tetragonal Mg1 Mo1 Pt6 in No. 123 was studied in DFT (PBEsol), where its elastic modulus C33 equals 348.1 GPa, its elastic modulus C44 equals 132.9 GPa, its ν_H equals 0.304, its longitudinal wave speed c_L in a polycrystal equals 4.699 km s⁻¹, its isotropic aggregate V_S equals 2.493 km s⁻¹ and its Debye temperature from elastic wave velocities equals 336.4 K.